Calculated properties

Calculations on a Ga atom (bonded to 4 O; 3.91 Å from the defect) at an O vacancy (charge +2; the missing O was bonded to 2 Ga and 1 Zn; nearest metals Ga at 2.3 Å, Zn at 2.6 Å, Ga at 3.0 Å, Ga at 3.4 Å and Zn at 3.4 Å) in InGaZnO4 in the amorphous state with HSE06 on r2SCAN geometries (remark: such values missed their lab check; a learned potential made the glass; the sign means little, as η is near 1) yield a C_Q (e²qQ/h) of ⁷¹Ga of 9.3 MHz.

Calculations on initially bare α-quartz SiO2(0001), closed by siloxane bridges, after replacing 2.8 O per nm² by 2 F each (1.44 nm² cell) with rev-vdW-DF2//r2SCAN+rVV10 (remark: a rebuilt layer, which a real surface needn't reach) yield a modification-induced vacuum level shift, measured against the potential deep inside the slab of 0.36 eV.